First-principles data

RbCr2Cl6 (I-4); r²SCAN+U; total magnetic moment per atom 0.78 Bohr magnetons per atom
Hf2ZnC (Cmcm, #63); DFT (r2SCAN); total magnetic moment per atom 0.00 Bohr magnetons per atom
Fe4Al3CrO12 (R3, #146); r²SCAN+U; total magnetic moment per atom 0.00 Bohr magnetons per atom
RbMnCl4 (Pm, #6); DFT (PBE); total magnetic moment per atom 0.67 Bohr magnetons per atom
orthorhombic YMnO3; r²SCAN+U; total magnetic moment per atom 0.80 Bohr magnetons per atom [measured: YMnO3 (hexagonal, P63cm): saturation moment per atom = 0.04 μB (in a saturating field, average per Mn over oxygen-deficient strained film on Al2O3 with coexisting ferromagnetic and antiferromagnetic regions, SQUID magnetometry)]
YNi3CuAl (P2/m, #10); DFT (r2SCAN); total magnetic moment per atom 0.00 Bohr magnetons per atom
Li2TcO3 (R-3c, #167); DFT (r2SCAN); total magnetic moment per atom 0.00 Bohr magnetons per atom
BaPdH3 (Pm-3m, #221); DFT (r2SCAN); total magnetic moment per atom 0.00 Bohr magnetons per atom
CoS3 (Pnnm, #58); r²SCAN+rVV10; total magnetic moment per atom 0.00 Bohr magnetons per atom
V2O5 (R-3m); DFT (r2SCAN); total magnetic moment per atom 0.00 Bohr magnetons per atom
Yb2SnS4 (Cmmm); DFT (r2SCAN) (remark: the magnetic order is undecided); total magnetic moment per atom 0.09 Bohr magnetons per atom
Rh6Cd2B (Fm-3m, #225); DFT (r2SCAN); total magnetic moment per atom 0.00 Bohr magnetons per atom
TiNb2Zn (P42/mmc, #131); DFT (r2SCAN); total magnetic moment per atom 0.00 Bohr magnetons per atom
NiPtAl (P-3m1, #164); DFT (r2SCAN); total magnetic moment per atom 0.00 Bohr magnetons per atom
Cu2ZnGa2S5 (C222, #21); DFT (r2SCAN); total magnetic moment per atom 0.00 Bohr magnetons per atom
LaSeI (P63/mmc); HSEsol; total magnetic moment per atom 0.00 Bohr magnetons per atom
KCuGaF6 (P-421m, #113); DFT (r2SCAN); total magnetic moment per atom 0.00 Bohr magnetons per atom
Ce2RhPt4Si3 (P4/nmm, #129); DFT (r2SCAN) (remark: the magnetic order is undecided); total magnetic moment per atom 0.02 Bohr magnetons per atom
Cs2CrVCl6 (C2/m, #12); r²SCAN+U (remark: the magnetic order is undecided); total magnetic moment per atom 0.10 Bohr magnetons per atom
RbNi4O8 (C2/m); r²SCAN+rVV10 (remark: the magnetic order is undecided); total magnetic moment per atom 0.07 Bohr magnetons per atom
BaSr2WO6 (R3, #146); PBE0; total magnetic moment per atom 0.00 Bohr magnetons per atom
Cu(OH)F (P212121, #19); DFT (r2SCAN); total magnetic moment per atom 0.00 Bohr magnetons per atom
CsTcCl3 (P63/mmc); r²SCAN+rVV10; total magnetic moment per atom 0.04 Bohr magnetons per atom
LiRhIn (Pmmm); DFT (r2SCAN); total magnetic moment per atom 0.00 Bohr magnetons per atom